Within r2SCAN+SOC, a neutral palladium self-interstitial (Pd_{i}) in Ba5Pd2Bi (No. 69) (periodic cell with 32 atoms) is found to have a near-Fermi-level density of states (DOS, window half-width ≈ 0.4 eV) of 0.750 states/eV per atom.

A neutral germanium self-interstitial (Ge_{i}) in La2Au3Al4Ge (No. 115) (periodic cell with 30 atoms) was studied in r2SCAN+D3(BJ)+SOC, where its near-Fermi-level density of states (DOS, window half-width ≈ 0.4 eV) equals 0.294 states/eV per atom.

A neutral interstitial hydrogen atom (H_{i}) in ZrIr7 (No. 225) (periodic cell with 32 atoms) was studied in LDA, where its near-Fermi-level density of states (DOS, window half-width ≈ 0.4 eV) equals 0.725 states/eV per atom.

Within PBEsol, a neutral vacant silicon site (Va_{Si}) in TaNb4Cu4Si4 (No. 87) (periodic cell with 26 atoms) is found to have a near-Fermi-level density of states (DOS, window half-width ≈ 0.4 eV) of 0.452 states/eV per atom.

Within HISS, delta-Al3Ni2 is found to have a near-Fermi-level density of states (DOS, window half-width ≈ 0.4 eV) of 0.208 states/eV per atom.

Within BEEF-vdW, bismuth-site tungsten (W_{Bi}) in Pd3Bi2S2 (No. 199) (1 in every 8 substituted) is found to have a near-Fermi-level density of states (DOS, window half-width ≈ 0.4 eV) of 0.475 states/eV per atom.

Within AM05, TiTaGe (No. 139) is found to have a near-Fermi-level density of states (DOS, window half-width ≈ 0.4 eV) of 0.633 states/eV per atom.

Within r2SCAN+SOC, a neutral vacant carbon site (Va_{C}) (next to 6 Nb) in Ti2WNb2C5 (No. 160) (periodic cell with 40 atoms) is found to have a near-Fermi-level density of states (DOS, window half-width ≈ 0.4 eV) of 0.307 states/eV per atom.

HfZr3Sb2As2 (No. 156) was studied in r2SCAN+rVV10, where its near-Fermi-level density of states (DOS, window half-width ≈ 0.4 eV) equals 0.304 states/eV per atom.

Within LDA, a neutral N interstitial in Mo2Rh5Co (Amm2) (32-atom cell) is found to have a near-Fermi-level density of states (DOS, window half-width ≈ 0.4 eV) of 0.872 states/eV per atom and a maximum local spin moment of 0.019 μ_B.

Within r2SCAN, La3Cu4Zn7 (No. 12) is found to have a near-Fermi-level density of states (DOS, window half-width ≈ 0.4 eV) of 0.518 states/eV per atom.

Within WC, a neutral Pd interstitial in Ba6PdAg5 (C2/m) (36-atom cell) is found to have a near-Fermi-level density of states (DOS, window half-width ≈ 0.4 eV) of 0.709 states/eV per atom.

Within HSE06, nitrogen-site chlorine (Cl_{N}) in rock-salt HfN (No. 225) (1 in every 27 substituted) is found to have a near-Fermi-level density of states (DOS, window half-width ≈ 0.4 eV) of 0.281 states/eV per atom.

Within HISS, neutral antisite silver on the magnesium sublattice (Ag_{Mg}) in Mg2Sc3Ag3 (No. 2) (periodic cell with 32 atoms) is found to have a near-Fermi-level density of states (DOS, window half-width ≈ 0.4 eV) of 0.498 states/eV per atom.

Within r2SCAN+rVV10, molybdenum-site tungsten (W_{Mo}) in MoReSn2S8 (No. 187) (1 in every 4 substituted) (remark: doubtful: the cells may differ in a second way, such as a distortion that only some of them made, so their differences needn't come from the stated change) is found to have a near-Fermi-level density of states (DOS, window half-width ≈ 0.4 eV) of 0.190 states/eV per atom.

Within r2SCAN, platinum-site gallium (Ga_{Pt}) (site 3 of 5) in Pt7Cu5 (No. 5) (1 in every 21 substituted) is found to have a near-Fermi-level density of states (DOS, window half-width ≈ 0.4 eV) of 0.779 states/eV per atom.

A neutral vacant niobium site (Va_{Nb}) in Ta2NbSb (No. 131) (periodic cell with 32 atoms) was studied in PBEsol, where its near-Fermi-level density of states (DOS, window half-width ≈ 0.4 eV) equals 0.621 states/eV per atom.

Within PBEsol, LaCo5P3 (No. 63) is found to have a near-Fermi-level density of states (DOS, window half-width ≈ 0.4 eV) of 0.728 states/eV per atom.

URe2 (P63/mmc) was studied in mBEEF, where its near-Fermi-level density of states (DOS, window half-width ≈ 0.4 eV) equals 1.691 states/eV per atom.

Within r2SCAN, manganese-site copper (Cu_{Mn}) (site 2 of 3) in TaMn5Al4 (No. 123) (1 in every 20 substituted) (remark: doubtful: the cells may be in different spin or electronic states, so their differences needn't come from the stated change) is found to have a near-Fermi-level density of states (DOS, window half-width ≈ 0.4 eV) of 0.520 states/eV per atom, a DOS spin polarization near E_F of -30.10 % and a net spin magnetisation per cell of 45.66 μ_B.

Within PBEsol, a neutral P-on-Nb antisite in NbRhP (Pnma) (24-atom cell) is found to have a near-Fermi-level density of states (DOS, window half-width ≈ 0.4 eV) of 0.522 states/eV per atom.

Within r2SCAN+SOC, a neutral vacant boron site (Va_{B}) (site 1 of 3) in Ta2NbMoB4 (No. 38) (periodic cell with 24 atoms) is found to have a near-Fermi-level density of states (DOS, window half-width ≈ 0.4 eV) of 0.256 states/eV per atom.

Titanium-site indium (In_{Ti}) in TiCoSi (No. 189) (1 in every 9 substituted) was studied in r2SCAN+SOC (remark: doubtful: the average over energy may be far from the value at the Fermi level itself, and can even change the other way), where its near-Fermi-level density of states (DOS, window half-width ≈ 0.4 eV) equals 0.646 states/eV per atom.

Gold-site copper (Cu_{Au}) (next to 7 Au and 3 In) in Au7In3 (No. 165) (1 in every 42 substituted) was studied in PBEsol, where its near-Fermi-level density of states (DOS, window half-width ≈ 0.4 eV) equals 0.241 states/eV per atom.